Calculated properties

1. Co2AuTe4 (I41/amd): HSE density of states within about 0.4 eV of the Fermi energy 0.258 states/eV per atom
2. LaRu2SiAs (I4mm): r²SCAN density of states within about 0.4 eV of the Fermi energy 0.407 states/eV per atom
3. Mg2Ir3Zn3 (Amm2): LDA density of states within about 0.4 eV of the Fermi energy 0.526 states/eV per atom
4. MgVPd14 (P4/mmm), neutral Pd vacancy (site 5 of 5), 32-atom cell: r²SCAN density of states within about 0.4 eV of the Fermi energy 1.089 states/eV per atom, DOS spin polarization near EF 22.61 %, total spin moment ms of the cell 1.252 μB, maximum local spin moment 1.755 μB